{"formula": "4H-SiC", "case": "scandium at the carbon position, 4H polytype, hexagonal C site, charge state +1, Sc relaxed off-center, resembling a vacancy-interstitial pair", "xc": "r²SCAN", "Sc off-site displacement Δr [angstrom]": 1.48}